First-principles data

TaW2N3 (space group R32), lattice parameters set to TaV2N3 values; DFT (PBEsol); elastic modulus C33 1140 GPa; elastic modulus C44 269.5 GPa; Poisson's ratio (Hill) 0.302; polycrystalline longitudinal elastic wave velocity v_l 7.434 km/s; polycrystalline transverse sound velocity 3.962 km/s; Debye temperature derived from elastic moduli 629.2 K
Sr3In3Ge2TaO14 (space group P321); DFT (PBEsol); elastic modulus C33 182.2 GPa; elastic modulus C44 18.30 GPa; Poisson's ratio (Hill) 0.419; polycrystalline longitudinal elastic wave velocity v_l 4.480 km/s; polycrystalline transverse sound velocity 1.675 km/s; Debye temperature derived from elastic moduli 230.8 K
Zr6ZnBi2 (space group P-62m); DFT (PBEsol); elastic modulus C33 153.9 GPa; elastic modulus C44 69.03 GPa; Poisson's ratio (Hill) 0.277; polycrystalline longitudinal elastic wave velocity v_l 4.682 km/s; polycrystalline transverse sound velocity 2.600 km/s; Debye temperature derived from elastic moduli 307.5 K
LiZrPt2 (space group P4/mmm); DFT (PBEsol); elastic modulus C33 308.6 GPa; elastic modulus C44 44.98 GPa; polycrystalline transverse sound velocity 2.047 km/s; Debye temperature derived from elastic moduli 272.9 K
PtPdTe3Se (space group P3m1); DFT (PBEsol); elastic modulus C33 77.68 GPa; elastic modulus C44 30.87 GPa; Poisson's ratio (Hill) 0.297; polycrystalline longitudinal elastic wave velocity v_l 3.511 km/s; polycrystalline transverse sound velocity 1.886 km/s; Debye temperature derived from elastic moduli 220.9 K
YRh2GaSi (space group P4/nmm); HSE06 hybrid DFT; elastic modulus C33 196.9 GPa; elastic modulus C44 54.28 GPa; Poisson's ratio (Hill) 0.362; polycrystalline longitudinal elastic wave velocity v_l 5.331 km/s; polycrystalline transverse sound velocity 2.476 km/s; Debye temperature derived from elastic moduli 324.1 K
K4WO5 (space group I4); r2SCAN meta-GGA; elastic modulus C33 44.07 GPa; elastic modulus C44 21.32 GPa; Poisson's ratio (Hill) 0.302; polycrystalline longitudinal elastic wave velocity v_l 3.518 km/s; polycrystalline transverse sound velocity 1.873 km/s; Debye temperature derived from elastic moduli 239.8 K
YGeTaO6 (space group P312); DFT (PBEsol); elastic modulus C33 194.9 GPa; elastic modulus C44 78.49 GPa; median energy of optical transitions 8.459 eV; Poisson's ratio (Hill) 0.304; polycrystalline longitudinal elastic wave velocity v_l 6.306 km/s; polycrystalline transverse sound velocity 3.346 km/s
AgSc2CSn (space group P4/mmm); BEEF-vdW; elastic modulus C33 147.9 GPa; elastic modulus C44 42.59 GPa; Poisson's ratio (Hill) 0.255; polycrystalline longitudinal elastic wave velocity v_l 5.225 km/s; polycrystalline transverse sound velocity 2.995 km/s; Debye temperature derived from elastic moduli 375.0 K
CaCdGa3 (space group I-4m2); DFT (PBEsol); elastic modulus C33 130.7 GPa; elastic modulus C44 35.22 GPa; Poisson's ratio (Hill) 0.262; polycrystalline longitudinal elastic wave velocity v_l 4.159 km/s; polycrystalline transverse sound velocity 2.362 km/s; Debye temperature derived from elastic moduli 285.8 K
Na2PdNiH6 (space group P-3m1); r2SCAN meta-GGA; elastic modulus C33 219.5 GPa; elastic modulus C44 3.63 GPa
Sr2NiCu (space group P63/mmc); r2SCAN meta-GGA; elastic modulus C33 37.31 GPa; elastic modulus C44 4.64 GPa; Poisson's ratio (Hill) 0.317; polycrystalline longitudinal elastic wave velocity v_l 3.143 km/s; polycrystalline transverse sound velocity 1.627 km/s; Debye temperature derived from elastic moduli 174.6 K
La2MnCo3P4 (space group P-4m2); r2SCAN meta-GGA; elastic modulus C33 188.9 GPa; elastic modulus C44 109.9 GPa; Poisson's ratio (Hill) 0.248; polycrystalline longitudinal elastic wave velocity v_l 6.079 km/s; polycrystalline transverse sound velocity 3.517 km/s; Debye temperature derived from elastic moduli 470.6 K
KSrSb (space group P4/nmm); DFT (PBEsol); elastic modulus C33 28.70 GPa; elastic modulus C44 3.07 GPa; median energy of optical transitions 3.102 eV; Poisson's ratio (Hill) 0.333; polycrystalline longitudinal elastic wave velocity v_l 2.745 km/s; polycrystalline transverse sound velocity 1.373 km/s
Re2IrNi3Ga2 (space group P-4m2); DFT (PBEsol); elastic modulus C33 333.2 GPa; elastic modulus C44 100.1 GPa; Poisson's ratio (Hill) 0.379
TaPtS3Se (space group P3m1); r2SCAN+rVV10; elastic modulus C33 34.53 GPa; elastic modulus C44 14.92 GPa; Poisson's ratio (Hill) 0.236
C4Cl3CoO4Pb (space group R3); rVV10; elastic modulus C33 25.81 GPa; elastic modulus C44 4.40 GPa; Poisson's ratio (Hill) 0.313
CsKCa2Bi2 (space group P4mm); DFT (PBEsol); elastic modulus C33 26.93 GPa; elastic modulus C44 5.06 GPa; median energy of optical transitions 3.003 eV; Poisson's ratio (Hill) 0.294; polycrystalline longitudinal elastic wave velocity v_l 2.545 km/s; polycrystalline transverse sound velocity 1.376 km/s
NiO2 (space group P63mc); HSE06+D3(BJ); elastic modulus C33 45.20 GPa; elastic modulus C44 9.85 GPa; Poisson's ratio (Hill) 0.235
BaSrO2 (space group P4/mmm); DFT-LDA; elastic modulus C33 176.6 GPa; elastic modulus C44 42.25 GPa; Poisson's ratio (Hill) 0.279; polycrystalline longitudinal elastic wave velocity v_l 5.208 km/s; polycrystalline transverse sound velocity 2.883 km/s; Debye temperature derived from elastic moduli 362.4 K
RbLiCdSe2 (space group I-4m2); DFT (PBEsol); elastic modulus C33 38.00 GPa; elastic modulus C44 8.41 GPa; Poisson's ratio (Hill) 0.273; polycrystalline longitudinal elastic wave velocity v_l 3.012 km/s; polycrystalline transverse sound velocity 1.684 km/s; Debye temperature derived from elastic moduli 188.0 K
BaPdAs (space group P-6m2); DFT (PBEsol); elastic modulus C33 90.00 GPa; elastic modulus C44 24.87 GPa; Poisson's ratio (Hill) 0.329; polycrystalline longitudinal elastic wave velocity v_l 3.839 km/s; polycrystalline transverse sound velocity 1.938 km/s; Debye temperature derived from elastic moduli 220.3 K
YPdAl5 (space group P4/mmm); DFT (PBEsol); elastic modulus C33 195.8 GPa; elastic modulus C44 59.19 GPa; Poisson's ratio (Hill) 0.227; polycrystalline longitudinal elastic wave velocity v_l 6.450 km/s; polycrystalline transverse sound velocity 3.832 km/s; Debye temperature derived from elastic moduli 482.2 K
Sc5Ru4In (space group P4/mmm); HSE06 hybrid DFT; elastic modulus C33 169.5 GPa; elastic modulus C44 51.96 GPa; Poisson's ratio (Hill) 0.292; polycrystalline longitudinal elastic wave velocity v_l 5.349 km/s; polycrystalline transverse sound velocity 2.897 km/s; Debye temperature derived from elastic moduli 370.7 K
InGa2AlP4 (space group P-42m); SOGGA11; elastic modulus C33 116.4 GPa; elastic modulus C44 45.19 GPa; Poisson's ratio (Hill) 0.307; H_V (empirical estimate) 5.376 GPa; polycrystalline longitudinal elastic wave velocity v_l 5.745 km/s; polycrystalline transverse sound velocity 3.032 km/s
Sc3Au2In (space group P4/mmm); DFT (PBEsol); elastic modulus C33 111.4 GPa; elastic modulus C44 55.49 GPa; Poisson's ratio (Hill) 0.333; polycrystalline longitudinal elastic wave velocity v_l 4.043 km/s; polycrystalline transverse sound velocity 2.022 km/s; Debye temperature derived from elastic moduli 249.4 K
TaS2 (space group R-3m); r2SCAN+D3(BJ); elastic modulus C33 52.38 GPa; elastic modulus C44 10.94 GPa; Poisson's ratio (Hill) 0.243
Mg5RhCu (space group P4/mmm); DFT (PBEsol); elastic modulus C33 77.35 GPa; elastic modulus C44 35.15 GPa; Poisson's ratio (Hill) 0.305; polycrystalline longitudinal elastic wave velocity v_l 5.123 km/s; polycrystalline transverse sound velocity 2.713 km/s; Debye temperature derived from elastic moduli 339.9 K
GaScN2 (space group P-3m1); r2SCAN+rVV10; elastic modulus C33 297.3 GPa; elastic modulus C44 138.6 GPa; Poisson's ratio (Hill) 0.319; polycrystalline longitudinal elastic wave velocity v_l 7.591 km/s; polycrystalline transverse sound velocity 3.913 km/s; Debye temperature derived from elastic moduli 567.0 K
Cu3NbS4 (space group I-42m); r2SCAN meta-GGA; elastic modulus C33 106.4 GPa; elastic modulus C44 24.91 GPa; Poisson's ratio (Hill) 0.388; polycrystalline longitudinal elastic wave velocity v_l 4.969 km/s; polycrystalline transverse sound velocity 2.130 km/s; Debye temperature derived from elastic moduli 270.1 K
CsBiS2 (space group R3m), lattice parameters set to CsBiSe2 values; DFT-LDA; elastic modulus C33 57.81 GPa; elastic modulus C44 13.33 GPa; Poisson's ratio (Hill) 0.226; polycrystalline longitudinal elastic wave velocity v_l 3.067 km/s; polycrystalline transverse sound velocity 1.826 km/s; Debye temperature derived from elastic moduli 189.0 K
KNaSe (space group P4/nmm); DFT (PBEsol); elastic modulus C33 37.43 GPa; elastic modulus C44 11.69 GPa; Poisson's ratio (Hill) 0.265; polycrystalline longitudinal elastic wave velocity v_l 3.740 km/s; polycrystalline transverse sound velocity 2.114 km/s; Debye temperature derived from elastic moduli 229.6 K